First-principles data

compound, case, theory, calculated energy gap [eV], experiment
chalcopyrite cadmium germanium diphosphide, "uniaxially strained by +1.5% along [100], zero transverse strain", r²SCAN, 1.13, "unstrained CdGeP2 (chalcopyrite, I-42d): band gap 1.8 eV (298 K)"